* AlB2-type ZrB2: rev-vdW-DF2 calculated band-gap energy 0.00 eV